Simulation summary

rev-vdW-DF2 predicts that an ordered monolayer of the amine C18H39N (R-NH2 → RNH2*, R = octadecyl) on bare Pt(111) (5 molecules per nm², 1 per cell) has a gauche defect count of the molecular tails of 0 per cell, a mean count of surface attachment bonds of 1 per molecule and a length of the bond between the molecule's nitrogen atom and the surface platinum atom of 2.17 angstrom.

rev-vdW-DF2 gives an ordered monolayer of the amine C8H19N (R-NH2 → RNH2*, R = octyl) on bare Cu(110) (5.58 molecules per nm², 1 per cell) a gauche defect count of the molecular tails of 0 per cell, a mean count of surface attachment bonds of 1 per molecule and a length of the bond between the molecule's nitrogen atom and the surface copper atom of 2.10 angstrom.

rev-vdW-DF2 predicts that an ordered monolayer of the thiol C4H10S (R-SH → RS* + H*, R = butyl, H* on a surface anion) on bare tetragonal SrTiO3(001), SrO-ended (grafting density 4.95 molecules/nm², 3 per simulation cell) (remark: protons moved, so the layer isn't quite the equation's product) has a gauche defect count of the molecular tails of 0 per cell, a mean count of surface attachment bonds of 2 per molecule and an average S–Sr bond length (molecule–surface) of 3.09 angstrom.

rev-vdW-DF2 predicts that an ordered monolayer of the phosphonic acid C4H11O3P (R-PO(OH)2 → RPO3H* + H*, R = butyl, H* on a surface anion) on bare RuO2(110) (5.1 molecules per nm², 2 per cell) (remark: r2SCAN+rVV10's magnetism here may be an artefact; not every molecule is bonded to the surface; a proton has passed between the heads, so the equation gives their average form; without spin, though the layer may be magnetic) has a gauche defect count of the molecular tails of 0 per cell, a mean count of surface attachment bonds of 1 per molecule and an average O–Ru bond length (molecule–surface) of 2.04 angstrom.

rev-vdW-DF2 gives an ordered monolayer of the thiol C11H22S (R-SH → RS* + ½ H2, R = undec-10-enyl) on bare (110) surface of RuAl (grafting density 3.19 molecules/nm², 2 per simulation cell) (remark: r2SCAN+rVV10's magnetism here may be an artefact) a gauche defect count of the molecular tails of 0 per cell, a mean count of surface attachment bonds of 2 per molecule and an average S–Ru bond length (molecule–surface) of 2.33 angstrom.

rev-vdW-DF2 gives an ordered monolayer of the thiol C12H23F3S (R-SH → RS* + ½ H2, R = 12,12,12-trifluorododecyl) on pristine Ta(110) (grafting density 3.26 molecules/nm², 1 per simulation cell) a gauche defect count of the molecular tails of 0 per cell, a mean count of surface attachment bonds of 4 per molecule and an average S–Ta bond length (molecule–surface) of 2.58 angstrom.

rev-vdW-DF2 predicts that an ordered monolayer of the thiol C11H24OS (R-SH → RS* + ½ H2, R = 11-hydroxyundecyl) on pristine Ir(111) (grafting density 5.24 molecules/nm², 1 per simulation cell) has a gauche defect count of the molecular tails of 0 per cell, a mean count of surface attachment bonds of 2 per molecule and an average S–Ir bond length (molecule–surface) of 2.35 angstrom.

rev-vdW-DF2 predicts that an ordered monolayer of the thiol C10H5F17S (R-SH → RS* + H*, R = 1H,1H,2H,2H-perfluorodecyl, H* on a surface anion) on adsorbate-free hexagonal-phase La2O3(0001) (grafting density 2.99 molecules/nm², 2 per simulation cell) (remark: includes a rearrangement of the surface) has a gauche defect count of the molecular tails of 0 per cell, a mean count of surface attachment bonds of 2.5 per molecule and an average S–La bond length (molecule–surface) of 3.07 angstrom.

rev-vdW-DF2 predicts that an ordered monolayer of the phosphonic acid C4H11O3P (R-PO(OH)2 → RPO3H* + ½ H2, R = butyl) on bare Al(111) (4.84 molecules per nm², 1 per cell) has a gauche defect count of the molecular tails of 0 per cell, a mean count of surface attachment bonds of 2 per molecule and an average O–Al bond length (molecule–surface) of 1.96 angstrom.

rev-vdW-DF2 gives an ordered monolayer of the silanetriol C6H7F9O3Si (O-H* + R-Si(OH)3 → O-Si(OH)2R* + H2O, R = 1H,1H,2H,2H-perfluorohexyl) on β-Si3N4(0001) with 6.0 OH and 6.0 NH per nm² (2 molecules per nm², 1 per cell) (remark: the silanes aren't cross-linked) a gauche defect count of the molecular tails of 0 per cell, a mean count of surface attachment bonds of 1 per molecule and a length of the bond between the molecule's silicon atom and the surface oxygen atom of 1.63 angstrom.

rev-vdW-DF2 gives an ordered monolayer of the silanetriol C10H7F17O3Si (O-H* + R-Si(OH)3 → O-Si(OH)2R* + H2O, R = 1H,1H,2H,2H-perfluorodecyl) on Si(111), with one OH on each top Si atom (grafting density 2.23 molecules/nm², 2 per simulation cell) (remark: the silanes aren't cross-linked) a gauche defect count of the molecular tails of 0 per cell, a mean count of surface attachment bonds of 1 per molecule and an average Si–O bond length (molecule–surface) of 1.64 angstrom.

rev-vdW-DF2 predicts that an ordered monolayer of the phosphonic acid C8H19O3P (R-PO(OH)2 → RPO3H* + ½ H2, R = octyl) on pristine Re(0001) (grafting density 3.81 molecules/nm², 1 per simulation cell) has a gauche defect count of the molecular tails of 0 per cell, a mean count of surface attachment bonds of 3 per molecule and an average O–Re bond length (molecule–surface) of 2.32 angstrom.